DFT results

At the r2SCAN+rVV10 level, polar orthorhombic HfO$_2$ with Si substituting for 6.25% of the cations ((111) film at 0% biaxial strain, one quasi-random Hf30Si2O64 cell, lowest unconstrained path found for polarization reversal in 32 formula units) shows a V$_{TS}$ per cation of 33.22 Å^3 and a computed bandgap (at the transition state) of 4.8 eV. At the r2SCAN+rVV10 level, polar orthorhombic (Pca21) Hf0.5Zr0.5O2 with Y on 6.25% of the cation sites and compensating vacancies on 1.56% of the O sites ((111) film at +1% biaxial strain, one quasi-random Hf15Zr15Y2O63 cell) shows a volume/cation of 34.25 Å^3, a d$_{polar}$, anion average, referenced to fluorite sites of 0.263 Å and an average in-plane stress (positive = tensile, negative = compressive) of 3.6 GPa.